Computed values

[r2SCAN] Rb2As3 (Fmmm), neutral As interstitial, 30-atom cell: largest shift of a host atom = 0.693 Å